Simulation summary

HSE12 predicts that the tetragonal Hf1 Ti2 Zn3(101) surface (P4/mmm, No. 123) (12.0 Å film) (remark: doubtful: it includes the strain energy of another functional's geometry) has a surface energy σ of 2.12 J/m².